| formula | case | method | result |
|---|---|---|---|
| bare tungsten(110) | reaction Hf(NEtMe)4 → C12H31HfN4* + H* (by C-H scission; Hf(NEtMe)4 = tetrakis(ethylmethylamido)hafnium) at a full inhibitor layer of 3-hexyne (bound by hexyne → C6H9* + ½ H2; 3.4 per nm²), cell footprint 1.48 nm² | r²SCAN+rVV10 | reacting C-H distance at the transition state 1.59 Å; reacting H-W distance at the transition state 2.20 Å; reacting C-W distance at the transition state 2.44 Å |
| bare ruthenium(0001) | reaction Ru(EtCp)2 → C14H17Ru* + H* (by C-H scission; Ru(EtCp)2 = bis(ethylcyclopentadienyl)ruthenium) at a full inhibitor layer of 1-hexyne (bound by BuCCH → C6H9* + ½ H2; 6.3 per nm²), less one molecule per cell,, cell footprint 1.57 nm² | r²SCAN+rVV10 | reacting C-H distance at the transition state 1.69 Å; reacting H-Ru distance at the transition state 1.86 Å; reacting C-Ru distance at the transition state 2.35 Å |